Calculated properties

SOGGA run on BaMg2AgAl (No. 107) finished: average DOS within approximately ±0.2 eV of the Fermi level = 0.762 states/eV per atom
HISS+SOC run on SrPdCd4 (No. 216) finished: average DOS within approximately ±0.2 eV of the Fermi level = 0.077 states/eV per atom
hybrid DFT (HSE06) run on EuCa2Zn2 (Cmmm) finished: average DOS within approximately ±0.2 eV of the Fermi level = 0.652 states/eV per atom, spin polarization near E_F = 10.82 %, maximum site-projected spin moment = 7.108 Bohr magnetons
r²SCAN+rVV10 run on AgAuSn (No. 216) finished: average DOS within approximately ±0.2 eV of the Fermi level = 0.361 states/eV per atom, average v_F = 11.48 10⁵ m/s
DFT (LDA) run on HfTi2S5Se (No. 156) finished: average DOS within approximately ±0.2 eV of the Fermi level = 0.172 states/eV per atom
rSCAN run on Au2Se (No. 164) finished: average DOS within approximately ±0.2 eV of the Fermi level = 0.517 states/eV per atom, average v_F = 8.798 10⁵ m/s
DFT (PBEsol) run on TaW2N3 (No. 8) finished: average DOS within approximately ±0.2 eV of the Fermi level = 0.425 states/eV per atom, Voigt–Reuss–Hill shear modulus = 204.6 GPa, E_VRH = 522.4 GPa, Drude plasma energy ħω_p averaged over directions = 6.097 eV, directionally averaged resistivity–mean free path product = 7.707 10⁻¹⁶ Ω m², Voigt-Reuss-Hill Poisson ratio ν_VRH = 0.277
DFT (r2SCAN) run on Ru2TiCN2 (No. 139) finished: average DOS within approximately ±0.2 eV of the Fermi level = 1.039 states/eV per atom
DFT (r2SCAN) run on TiNbMoSi5 (No. 123) finished: average DOS within approximately ±0.2 eV of the Fermi level = 0.697 states/eV per atom
DFT (r2SCAN) run on TiRh2Cu (No. 123) finished: average DOS within approximately ±0.2 eV of the Fermi level = 0.892 states/eV per atom, average v_F = 2.793 10⁵ m/s, Drude plasma energy ħω_p averaged over directions = 4.018 eV, ω_p (basal plane) = 4.332 eV, Drude plasma energy ħω_p along the c axis = 3.302 eV, directionally averaged resistivity–mean free path product = 9.638 10⁻¹⁶ Ω m²
mBEEF run on Ti2Ru3Al (P4/mmm) finished: average DOS within approximately ±0.2 eV of the Fermi level = 0.388 states/eV per atom
HISS run on PdTe5 (P2/m), +5.4% shear strain between [100] and [010] finished: average DOS within approximately ±0.2 eV of the Fermi level = 0.253 states/eV per atom, strain-induced change in total energy = 6.692 meV per atom, shear stress = 1.474 GPa